Calculated properties

| compound | symmetry | case | method | result |
|---|---|---|---|---|
| orthorhombic SrIr2O4 | #62 | - | HSE06 | calculated bandgap 2.50 eV |
| tetragonal HfZrCl8 | #119 | - | r2SCAN+rVV10 | magnetic moment per atom 0.00 μB per atom |
| cubic TiPtSi | #216 | - | HSE06 | calculated bandgap 1.68 eV |
| cubic ZnNi3O4 | #221 | - | r2SCAN+U | calculated bandgap 2.45 eV |
| trigonal Mo2SiSe2S4 | #164 | - | r2SCAN+rVV10 | enthalpy of formation -0.79 eV/atom |
| orthorhombic NaLi2In3Se3S3 | #24 | - | HSE06 with spin-orbit coupling where it matters, at 300 K | conduction-band DOS effective mass from HSE06 0.28 m0 |
| triclinic NF3·3HF | #1 | - | HSE06 | calculated direct band gap 9.10 eV |
| monoclinic Se8S | #5 | temperature: 600, bands: hse06, carriers: holes, doping: 19 | AMSET without the carriers' screening of phonons (r2SCAN's bands fitted to HSE06's, with spin-orbit coupling) | 1/τ_POP (holes, pure crystal, 600 K) 38.2 per ps; AMSET-predicted Seebeck coefficient α at nh = 10¹⁹ cm⁻³ and T = 600 K 479 uV/K |
| tetragonal CsTlAg2I4 | #124 | element: Ag | r2SCAN+rVV10, harmonic | lowest zone-centre optical mode frequency calculated with r2SCAN (negative if imaginary) 25 cm^-1; r2SCAN maximum zone-center phonon frequency without the nonanalytic correction 129 cm^-1; min. cell-doubling phonon freq. (r2SCAN, imaginary as negative) 19 cm^-1; max. imag. phonon freq. (r2SCAN, listed as negative, 0 if none) 0 cm^-1; ω_max (r2SCAN) 129 cm^-1; average phonon frequency (r2SCAN) 64 cm^-1 |
| Ta2Os3IrZn2 | Pn-3m | - | Meep, on r2SCAN | 365 nm extinction ratio as a wire-grid polarizer 48.4 dB; transmission of the wire grid at 365 nm 58 % |
| Rh2Zn | Immm | - | r²SCAN | enthalpy of formation -0.18 eV/atom |
| tetragonal Li3Mn4As4 | #111 | double counting: fixed, bands: r2scan, kelvin: 600, wavelength: 5000 | r2SCAN+DMFT at 600 K with no U on the anions and a fixed double counting, paramagnetic, from the conductivity under 0.5 eV | effective plasma frequency ωp from the DMFT optical spectral weight below 0.5 eV 1.92 eV |
| orthorhombic Zn5Ga12O2N14(010) | #44 | - | r²SCAN | ionization potential (IP) 4.69 eV |
| trigonal AgRh2Ir3As6Se6 | #143 | - | a learned potential, on a structure that the potential relaxed and DFT didn't | MLIP-relaxed volume (no DFT relaxation) 17.86 Å3/atom; E_f (MLIP energy and geometry, not DFT-relaxed) -0.487 eV/atom; ΔE_MLIP vs. competing phases (MLIP-relaxed, not DFT-relaxed) 89 meV per atom |
| tetragonal Li4Ir | #87 | - | PBEsol | calculated density 5.35 g/cm3; density of states at the Fermi level 0.45 per eV per atom |
| trigonal AgCuSc2Te4 | #156 | temperature: 900, bands: hse06, carriers: electrons, doping: 19 | derived from AMSET without the carriers' screening of phonons (r2SCAN's bands fitted to HSE06's, with spin-orbit coupling), and from the phonons' Boltzmann equation (r2SCAN) | figure of merit zT at 900 K and optimal electron doping, with κl scaled from its 300 K value 2.47 |